At the PBE level, an atomically thin sheet of CuCl₂ (copper(II) chloride) (in-plane strain: +2%, biaxial) shows an electron affinity (EA) of 6.41 eV. At the PBE level, an atomically thin sheet of SnGeS₂ (uniaxial strain εyy = +1.5%, y in-plane and ⊥ shortest lattice vector) shows an electron affinity (EA) of 3.88 eV. According to HSEsol, a sheet of CoCl2 (+2% uniaxial strain in its plane, at right angles to a shortest lattice vector, other dimensions held) has an electron affinity (EA) of 4.20 eV. According to LDA, an atomically thin sheet of ScSbSeSTe (in-plane strain: +1%, biaxial) (remark: doubtful) has an electron affinity (EA) of 5.02 eV. At the LDA level, a sheet of GeSe (+1.5% biaxial strain in its plane) shows an electron affinity (EA) of 3.71 eV. According to HSE06, an atomically thin sheet of TiHf₂S₄Se₂ has an electron affinity (EA) of 5.14 eV. According to r2SCAN, an atomically thin sheet of BaGeO₂ (with the lattice vectors of PbGeO₂) has an electron affinity (EA) of 0.59 eV. According to PBE, a sheet of CaCdCl4 (-1.5% uniaxial strain in its plane, at right angles to a shortest lattice vector) has an electron affinity (EA) of 3.99 eV. At the PBE level, a sheet of Mo3S5Te (remark: doubtful) shows an electron affinity (EA) of 3.68 eV. At the LDA level, an atomically thin sheet of Sn₂S₃Se shows an electron affinity (EA) of 5.48 eV. At the r2SCAN level, an atomically thin sheet of SnSSe (remark: doubtful) shows an electron affinity (EA) of 5.42 eV. According to LDA, an atomically thin sheet of SnPtS₂Se₂ has an electron affinity (EA) of 5.01 eV. At the PBEsol level, an atomically thin sheet of Ti₂S₃Se shows an electron affinity (EA) of 5.91 eV. At the HSE06 level, an atomically thin sheet of MoSe₂ (molybdenum diselenide) (uniaxial strain εyy = +2%, y in-plane and ⊥ shortest lattice vector) shows an electron affinity (EA) of 3.78 eV. According to HSE06@PBE, an atomically thin sheet of NbWReS₆ (uniaxial strain εyy = -0.5%, y in-plane and ⊥ shortest lattice vector) (remark: doubtful: the step to a band edge, which was taken from another method's bands, may not hold here) has an electron affinity (EA) of 4.08 eV. At the PBE level, an atomically thin sheet of MoS₂ (molybdenum disulfide) (in-plane uniaxial ε = +1.6%, ⊥ shortest lattice translation, other dimensions kept constant) shows an electron affinity (EA) of 4.43 eV.